DFT results

Task: estimate the r²SCAN result for GaPdAc [P-6m2].
Answer: Ac 6d projected DOS at the Fermi level (states/eV per Ac atom) 0.61, Ac 5f projected DOS at the Fermi level (states/eV per Ac atom) 0.13, Pd 4d projected DOS at the Fermi level (states/eV per Pd atom) 0.21, Ga 4s projected DOS at the Fermi level (states/eV per Ga atom) 0.044 and Ga 4p projected DOS at the Fermi level (states/eV per Ga atom) 0.90

Q: What does r²SCAN give for Au3MgSc2 [P-3m1]?
A: The Sc 3d projected DOS at the Fermi level (states/eV per Sc atom) is 0.88 and the Au 5d projected DOS at the Fermi level (states/eV per Au atom) is 0.082.

Q: What does r²SCAN give for Np3AgLi4Se8 [R-3m]?
A: The Ag 4d projected DOS at the Fermi level (states/eV per Ag atom) is 0.19, the Np 6d projected DOS at the Fermi level (states/eV per Np atom) is 0.042, the Np 5f projected DOS at the Fermi level (states/eV per Np atom) is 0.66 and the Se 4p projected DOS at the Fermi level (states/eV per Se atom) is 0.16.

Q: What does r²SCAN give for ZrMnZnS4 [Imma]?
A: The Zn 3d projected DOS at the Fermi level (states/eV per Zn atom) is 0.002, the Mn 3d projected DOS at the Fermi level (states/eV per Mn atom) is 0.10, the Zr 4d projected DOS at the Fermi level (states/eV per Zr atom) is 0.12 and the S 3p projected DOS at the Fermi level (states/eV per S atom) is 0.043.

Task: estimate the r²SCAN result for Pd12Sr2P7 [P-3].
Answer: Sr 4d projected DOS at the Fermi level (states/eV per Sr atom) 0.40, Pd 4d projected DOS at the Fermi level (states/eV per Pd atom) 0.44 and P 3p projected DOS at the Fermi level (states/eV per P atom) 0.59

Task: estimate the r²SCAN result for CuRhSrSi2 [I-4m2].
Answer: Sr 4d projected DOS at the Fermi level (states/eV per Sr atom) 0.47, Rh 4d projected DOS at the Fermi level (states/eV per Rh atom) 0.85, Cu 3d projected DOS at the Fermi level (states/eV per Cu atom) 0.18 and Si 3p projected DOS at the Fermi level (states/eV per Si atom) 0.47

Q: What does r²SCAN give for IrCuSn2 [P-3m1]?
A: The Ir 5d projected DOS at the Fermi level (states/eV per Ir atom) is 0.48, the Cu 3d projected DOS at the Fermi level (states/eV per Cu atom) is 0.13, the Sn 5s projected DOS at the Fermi level (states/eV per Sn atom) is 0.055 and the Sn 5p projected DOS at the Fermi level (states/eV per Sn atom) is 0.43.

Q: What does r²SCAN+U give for PuCr2CuO8 [Cmmm]?
A: The Cu 3d projected DOS at the Fermi level (states/eV per Cu atom) is 0.80, the Cr 3d projected DOS at the Fermi level (states/eV per Cr atom) is 0.57, the Pu 6d projected DOS at the Fermi level (states/eV per Pu atom) is 0.034, the Pu 5f projected DOS at the Fermi level (states/eV per Pu atom) is 0.41 and the O 2p projected DOS at the Fermi level (states/eV per O atom) is 0.22.

Q: What does r²SCAN give for CoVSrAs2 [I-4m2]?
A: The Sr 4d projected DOS at the Fermi level (states/eV per Sr atom) is 0.039, the V 3d projected DOS at the Fermi level (states/eV per V atom) is 0.98, the Co 3d projected DOS at the Fermi level (states/eV per Co atom) is 1.01, the As 4s projected DOS at the Fermi level (states/eV per As atom) is 0.007 and the As 4p projected DOS at the Fermi level (states/eV per As atom) is 0.064.

Task: estimate the r²SCAN result for Ti5Pd3 [P4/mmm].
Answer: Ti 3d projected DOS at the Fermi level (states/eV per Ti atom) 0.67 and Pd 4d projected DOS at the Fermi level (states/eV per Pd atom) 0.25

Q: What does r²SCAN give for AgCu4Ca2Ge3 [P-4m2]?
A: The Ca 3d projected DOS at the Fermi level (states/eV per Ca atom) is 0.32, the Cu 3d projected DOS at the Fermi level (states/eV per Cu atom) is 0.13, the Ag 4d projected DOS at the Fermi level (states/eV per Ag atom) is 0.069, the Ge 4s projected DOS at the Fermi level (states/eV per Ge atom) is 0.036 and the Ge 4p projected DOS at the Fermi level (states/eV per Ge atom) is 0.59.

Q: What does r²SCAN give for AlCr8V3 [P3m1]?
A: The V 3d projected DOS at the Fermi level (states/eV per V atom) is 0.59, the Cr 3d projected DOS at the Fermi level (states/eV per Cr atom) is 0.60 and the Al 3p projected DOS at the Fermi level (states/eV per Al atom) is 0.071.

Q: What does r²SCAN give for Ru3Hf2Sc [P4/mmm]?
A: The Sc 3d projected DOS at the Fermi level (states/eV per Sc atom) is 0.27, the Hf 5d projected DOS at the Fermi level (states/eV per Hf atom) is 0.21 and the Ru 4d projected DOS at the Fermi level (states/eV per Ru atom) is 0.19.

Q: What does r²SCAN give for In3PtNb12 [Pmmm]?
A: The Nb 4d projected DOS at the Fermi level (states/eV per Nb atom) is 1.28, the Pt 5d projected DOS at the Fermi level (states/eV per Pt atom) is 0.46, the In 5s projected DOS at the Fermi level (states/eV per In atom) is 0.032 and the In 5p projected DOS at the Fermi level (states/eV per In atom) is 0.30.

Task: estimate the r²SCAN result for AuHf3N [Cmcm].
Answer: Hf 5d projected DOS at the Fermi level (states/eV per Hf atom) 0.71, Au 5d projected DOS at the Fermi level (states/eV per Au atom) 0.15 and N 2p projected DOS at the Fermi level (states/eV per N atom) 0.045

Task: estimate the r²SCAN result for Ga11Co4Mg [P2/m].
Answer: Co 3d projected DOS at the Fermi level (states/eV per Co atom) 0.65, Ga 4s projected DOS at the Fermi level (states/eV per Ga atom) 0.024 and Ga 4p projected DOS at the Fermi level (states/eV per Ga atom) 0.18

Q: What does r²SCAN give for Cr2MnAg3Se6 [C2/m]?
A: The Ag 4d projected DOS at the Fermi level (states/eV per Ag atom) is 0.070, the Mn 3d projected DOS at the Fermi level (states/eV per Mn atom) is 0.40, the Cr 3d projected DOS at the Fermi level (states/eV per Cr atom) is 0.19 and the Se 4p projected DOS at the Fermi level (states/eV per Se atom) is 0.31.

Q: What does r²SCAN give for Co13Fe4Y2 [R3m]?
A: The Y 4d projected DOS at the Fermi level (states/eV per Y atom) is 0.47, the Fe 3d projected DOS at the Fermi level (states/eV per Fe atom) is 0.37 and the Co 3d projected DOS at the Fermi level (states/eV per Co atom) is 0.78.

Task: estimate the r²SCAN result for GaIr3Sc2 [P63/mmc].
Answer: Sc 3d projected DOS at the Fermi level (states/eV per Sc atom) 0.29, Ir 5d projected DOS at the Fermi level (states/eV per Ir atom) 0.47, Ga 4s projected DOS at the Fermi level (states/eV per Ga atom) 0.021 and Ga 4p projected DOS at the Fermi level (states/eV per Ga atom) 0.26

Task: estimate the r²SCAN result for Sc2AgS4 [Fd-3m].
Answer: Ag 4d projected DOS at the Fermi level (states/eV per Ag atom) 0.44, Sc 3d projected DOS at the Fermi level (states/eV per Sc atom) 0.083 and S 3p projected DOS at the Fermi level (states/eV per S atom) 0.55

Task: estimate the r²SCAN result for Sc2OsRh [Fm-3m].
Answer: Sc 3d projected DOS at the Fermi level (states/eV per Sc atom) 0.40, Os 5d projected DOS at the Fermi level (states/eV per Os atom) 0.33 and Rh 4d projected DOS at the Fermi level (states/eV per Rh atom) 0.22

Q: What does r²SCAN give for MoW5Ta6 [Immm]?
A: The Ta 5d projected DOS at the Fermi level (states/eV per Ta atom) is 0.50, the W 5d projected DOS at the Fermi level (states/eV per W atom) is 0.79 and the Mo 4d projected DOS at the Fermi level (states/eV per Mo atom) is 0.72.

Q: What does r²SCAN give for FeNi4Al5 [P4/mmm]?
A: The Fe 3d projected DOS at the Fermi level (states/eV per Fe atom) is 0.80, the Ni 3d projected DOS at the Fermi level (states/eV per Ni atom) is 0.43 and the Al 3p projected DOS at the Fermi level (states/eV per Al atom) is 0.20.

Task: estimate the r²SCAN result for Cu3Zn2Si [P63/mmc].
Answer: Cu 3d projected DOS at the Fermi level (states/eV per Cu atom) 0.071, Zn 3d projected DOS at the Fermi level (states/eV per Zn atom) 0.008 and Si 3p projected DOS at the Fermi level (states/eV per Si atom) 0.41